Simulation summary

Within PBEsol, Sr2AlTaO6 [P4/mmm] (remark: doubtful) is found to have an electron effective mass m* of 0.40 m₀. Within PW91, HfZr3O8 [Pmmm] (remark: doubtful) is found to have an electron effective mass m* of 0.80 m₀. Within PBEsol, MgCaO2 [R-3m] (remark: doubtful) is found to have an electron effective mass m* of 0.69 m₀. PbAl2B2O7 [R32] was studied in LDA, where its electron effective mass m* equals 1.62 m₀. rhombohedral HfSiO4 [R-3m] was studied in LAK, where its electron effective mass m* equals 0.89 m₀. hexagonal ordered InSe0.5S0.5 [P-6m2] was studied in PBEsol+D3, where its electron effective mass m* equals 0.08 m₀. Within PBEsol, monoclinic ordered Mg0.5Zn0.5O [Cm] (under biaxial strain of +2% in the (100) plane) is found to have an electron effective mass m* of 0.26 m₀. Within PBE, monoclinic GeSiN2O [Cm] (ε_[100] = -1.5%, uniaxial) is found to have an electron effective mass m* of 0.45 m₀. Within PBEsol, monoclinic ordered Ge0.1875Si0.8125 [Pm] is found to have an electron effective mass m* of 0.26 m₀. Within r2SCAN, a 2D sheet of TiBr2 is found to have an electron effective mass m* of 1.26 m₀. Within PBEsol, cubic TiSiO4 [F-43m] is found to have an electron effective mass m* of 3.60 m₀. Within GLLB-SC, monoclinic SnSi5C6 [C2] (P = 5 GPa) is found to have an electron effective mass m* of 0.31 m₀. Within PBE, cubic MgCdIn4Se8 [F-43m] is found to have an electron effective mass m* of 0.05 m₀. orthorhombic Cu2GaAlO4 [Pnnm] (under biaxial strain of -1.5% in the (001) plane) was studied in TASK, where its electron effective mass m* equals 0.63 m₀. Within PBEsol, cubic CsSnBr3 [Pm-3m] (remark: doubtful: the gap is so narrow that the bands may be inverted) is found to have an electron effective mass m* of 0.07 m₀. Within r²SCAN+D3(BJ), monoclinic Al6P2As3Sb [Cm] (at the lattice parameters of Ga6P2As3Sb) is found to have an electron effective mass m* of 0.33 m₀.